DFT results

crystal  space group  system  theory  remark  result
ordered BaSe0.5Te0.5  No. 59  (010) face, film thickness 13.5 Å  HSE06  -  ionization potential 4.65 eV
KReO4  No. 15  Sr on the K site (Sr_{K}), 1 out of 4  r2SCAN  -  lattice constant a 7.933 Å; lattice constant b 12.32 Å; lattice constant c 5.604 Å; mean distance from the doped site to its 8 nearest neighbours 2.644 Å; change in volume per atom -4.662 %
ZrCo4Ge6  No. 121  -  PBEsol  -  density of states within about 0.4 eV of the Fermi level 0.564 states/eV per atom; shear modulus (Hill average) 61.22 GPa; Young's modulus (Hill average) 162.4 GPa; elastic constant C11 263.9 GPa; elastic constant C12 83.96 GPa; elastic constant C13 109.0 GPa
Sc5Bi4Te  No. 87  -  N12  doubtful: it includes the strain energy of another functional's geometry  formation energy -0.66 eV per atom
Sr3Zn6Al3Si2Ge  No. 5  -  vdW-DF2  doubtful: it includes the strain energy of another functional's geometry  formation energy -0.30 eV per atom
half-Heusler NiMnSb  -  neutral Mn monovacancy (V_{Mn}), 24-atom supercell  r2SCAN  -  mean outward shift of the defect site's first shell of neighbours 0.036 Å; largest shift of a host atom 0.036 Å
HfZrCoSi2  No. 119  -  HSE06  doubtful: it includes the strain energy of another functional's geometry  formation energy -0.51 eV per atom
ZrPt8  No. 139  -  HSE06  -  density of states within about 0.2 eV of the Fermi level 0.724 states/eV per atom
wurtsalt ZnZrN2  -  (11-20) face, film thickness 8.2 Å  PBEsol  -  electron affinity 2.32 eV
Ti5Ga2N3  No. 166  neutral Ti monovacancy (V_{Ti}) (site 3 of 3), 40-atom supercell  r2SCAN+SOC  -  density of states within about 0.4 eV of the Fermi level 0.405 states/eV per atom
ordered Cd0.5Hg0.25Mg0.125Zn0.125Te  No. 1  -  HSE06  -  mean distance from Mg to its 4 nearest neighbours 2.798 Å
ordered Ba1.5Sr0.5SnTe3  No. 1  -  SOGGA  doubtful: it includes the strain energy of another functional's geometry  energy of mixing from Ba2SnTe3 and Sr2SnTe3 in the C2/c structure 8.249 meV/atom